harmonic transition-state theory on r2SCAN+rVV10//rev-vdW-DF2 run on reaction chd* → cyclo[CH2CHCHCHCHCH]* + H* on Rh(111) precovered with 1.9 (Cp) per nm², 1.57 nm² cell, chd: 1,3-cyclohexadiene (remark: the same calculation in rev-vdW-DF2 missed its lab check on clean surfaces' barriers; the slab's lower magnetic state isn't used; may be too fast, as any rise to the separated fragments isn't counted) finished: decadic logarithm of the forward rate coefficient in s⁻¹ at 200 °C = 10.4, decadic logarithm of the forward rate coefficient in s⁻¹ at 300 °C = 10.8, decadic logarithm of the forward rate coefficient in s⁻¹ at 400 °C = 11.2